Computed values

We ran PBEsol on the point defect S_Se (next to 1 Mn and 3 Sb) in Mn1 Sb4 Se7 in C2/m (1/21 substitution) (remark: not the ground state) and found that its net spin moment of the cell is 15 μB and its largest spin moment on one atom is 4.205 μB.
We ran r2SCAN on Fe substituting for Mg in Mg2C3 in Pnnm (1 in 16) and found that its net spin moment of the cell is 4 μB and its largest spin moment on one atom is 3.262 μB.